Calculated properties

crystal; symmetry; method; energy of formation [eV per atom]; lab value
K2Co2O3; C2/m, No. 12; r2SCAN meta-GGA; -1.3; -
ZrMoN2; P6_3/mmc, No. 194; r2SCAN meta-GGA; -0.9; -
AlRuVO5; P21/c; r2SCAN+U; -2.3; -
Ag4Se; P-1, No. 2; r2SCAN+rVV10; 0.0; -
Th4NiBC2; Amm2, No. 38; r2SCAN meta-GGA; -0.4; -
Pd7H5; Immm, No. 71; r2SCAN meta-GGA; -0.1; -
HfMnB4; Cmmm, No. 65; r2SCAN meta-GGA; -0.7; -
AlSb; -; r2SCAN+rVV10; -0.2; formation enthalpy = -12.034 kcal/mol (298 K)